compound & space group & case & functional & density [g/cm³] & mean distance to the nearest neighbour [Å] & lattice constant a [Å] & lattice constant c [Å] & mean distance from Pd to its 4 nearest neighbours [Å] & mean distance from Ni to its 4 nearest neighbours [Å] \\
\hline
GaNiPdSiSr & P4/nmm, #129 & (1,1) superlattice & DFT (r2SCAN) & 6.461 & 2.605 & 4.185 & 10.29 & 2.589 & 2.333 \\